Calculated properties

Sc4Ru2PdCu (R-3m); r2SCAN; scandium 3d occupation number per atom 1.8; barycentre of the filled part of the Sc 3d band referenced to the Fermi energy -2.22 eV; ruthenium 4d occupation number per atom 7.6; barycentre of the filled part of the Ru 4d band referenced to the Fermi energy -2.03 eV; palladium 4d occupation number per atom 9.2; barycentre of the filled part of the Pd 4d band referenced to the Fermi energy -3.94 eV
Ta5Mn4Ru (P4/mmm, no. 123); r2SCAN; tantalum 5d occupation number per atom 3.9; barycentre of the filled part of the Ta 5d band referenced to the Fermi energy -3.21 eV; manganese 3d occupation number per atom 6.0; barycentre of the filled part of the Mn 3d band referenced to the Fermi energy -2.19 eV; ruthenium 4d occupation number per atom 7.3; barycentre of the filled part of the Ru 4d band referenced to the Fermi energy -3.77 eV